Simulation summary

Ga$_{3}$Se$_{4}$ [P$\bar{4}$3m], neutral Se vacancy ($\mathrm{V_{Se}}$), 28-atom cell by PBEsol => DOS near E$_{F}$ (about ±0.4 eV) 0.066 states/eV per atom
V$_{5}$Se$_{4}$ [I4/m], Zr-on-vanadium substitution ($\mathrm{Zr_{V}}$) (12-fold site), 1 in 15 by r²SCAN => DOS near E$_{F}$ (about ±0.4 eV) 0.705 states/eV per atom
L12 Pt3Sn [Pm-3m], Ga substituting for Sn, 1 in 8 by r2SCAN+rVV10 => DOS near E$_{F}$ (about ±0.4 eV) 0.348 states/eV per atom
TaNbRu$_{6}$ [P4/mmm] by LDA => DOS near E$_{F}$ (about ±0.4 eV) 1.118 states/eV per atom
Nb$_{8}$As$_{3}$P$_{5}$ [Pmm2], Sb-on-P substitution ($\mathrm{Sb_{P}}$) (site 3 of 5), 20% Sb by r2SCAN+D3(BJ)-ATM => DOS near E$_{F}$ (about ±0.4 eV) 0.300 states/eV per atom
PdCu$_{5}$Zn$_{6}$ [C2/m] by OFR2 => DOS near E$_{F}$ (about ±0.4 eV) 0.288 states/eV per atom
FeAl$_{6}$ [Cmcm], Si-on-Al substitution ($\mathrm{Si_{Al}}$) (site 1 of 3), 1 in 24 by HISS => DOS near E$_{F}$ (about ±0.4 eV) 0.223 states/eV per atom
Cr$_{3}$W$_{3}$Pt$_{2}$ [R32] by PBEsol => DOS near E$_{F}$ (about ±0.4 eV) 1.040 states/eV per atom, spin polarization near the Fermi level -9.95 %, maximum local spin moment 0.751 μB, mixing energy relative to Cr$_{3}$Pt and W$_{3}$Pt in the Pm$\bar{3}$n structure -6.120 meV/atom